Computed values

InGa2Al2As5 in #8 | DFT (PBE) | formation enthalpy: -0.37 eV atom⁻¹
Ru3Rh in Pmmn | SevenNet-l3i5 (machine-learned potential) | formation enthalpy: 0.00 eV atom⁻¹
Fe3Co2Pd in #65 | MACE-MPA-0 (machine-learned potential) (remark: doubtful: it relaxed to a cell whose proportions differ from the given one's by over 8%) | formation enthalpy: 0.01 eV atom⁻¹
TiAlO3 in #161 | DFT (PBEsol) | formation enthalpy: -2.93 eV atom⁻¹